Simulation summary

crystal	symmetry	system	method	remark	result
Heusler TaCo2Al	-	(110) facet, 4.2 Å film	DFT-HSE06	doubtful: it includes the strain energy of another functional's geometry	γ_surf 2.68 J m⁻²
TaMn4Zn	F-43m	-	DFT-HSE06	-	electronic density of states near the Fermi level (within about 0.4 eV) 0.477 states/eV per atom; spin polarization ratio near the Fermi energy -34.32 %
YIr4Ga6	I-42m	(001) facet, 4.6 Å film	HISS	-	work function Φ 4.95 eV
Tl2WCl4Br2	C2/m	neutral vacant Tl site (Va_Tl), 36-atom cell, from the pure elements	PET-MAD-S 1.6 (machine-learned potential)	-	E_f 0.83 eV